First-principles data

Ga_Si near the interface of the SiO₂-capped polar faces of Al₀.₂₅Ga₀.₇₅N (interface 2, Al₀.₂₅Ga₀.₇₅N (000-1) (N face)/amorphous SiO₂, d = 1.2 Å into the SiO₂, site bonded to 1 N + 3 O atoms) was studied in DFT (r2SCAN) (remark: one site in one model; a metastable level in HSE06; the same calculation in HSE06 missed its lab check), where its 0/-1 trap level above the Al₀.₂₅Ga₀.₇₅N valence band edge equals 0.24 eV. Within RPBE//r2SCAN+rVV10, the removal of one surface atom as Ta(g) on initially clean Ta(110) after adsorption of 1.1 Cl atoms per nm² (0.92 nm² surface cell) (remark: not checked against measurements; an upper bound; r2SCAN+rVV10's magnetism here may be an artefact) is found to have an energy required for removal at the least strongly held site found, any ligands being taken from the surface of 8.55 eV.